DFT results

MgAl₆SiAs₈ (Pmn2₁), (010) face; r2SCAN meta-GGA; E_surf: 0.7 J/m^2
Ba₃Y₄O₉ (R3), (01-12) face; r2SCAN meta-GGA; E_surf: 0.9 J/m^2
CoSi₄ (I4/mmm), (101) face, no spin; r2SCAN meta-GGA; E_surf: 1.2 J/m^2
RhSe₂ (Pnma), (101) face; r2SCAN meta-GGA; E_surf: 0.6 J/m^2
CsSc₂S₃ (P-3m1), (0001) face; r2SCAN+rVV10; E_surf: 0.5 J/m^2
HfV₂₆ (Im-3m), (100) face; r2SCAN meta-GGA; E_surf: 2.4 J/m^2
KSc3O5 (Cmcm), (132) surface; r2SCAN+rVV10; E_surf: 1.3 J/m^2
Ta₉C₂N₇ (R-3m), (10-14) face; r2SCAN meta-GGA; E_surf: 2.9 J/m^2
NaCu₃Mn₄O₁₂ (Im-3), (310) face; r2SCAN meta-GGA; E_surf: 1.4 J/m^2
Ta₂O₅ (P6/mmm), (30-31) face; r2SCAN meta-GGA; E_surf: 0.8 J/m^2
PbCdBr₄ (P2/c), (111) face; r2SCAN+rVV10; E_surf: 0.2 J/m^2
Bi₅NiPd₁₀Te₇ (P3m1), (0001) face; r2SCAN meta-GGA; E_surf: 0.1 J/m^2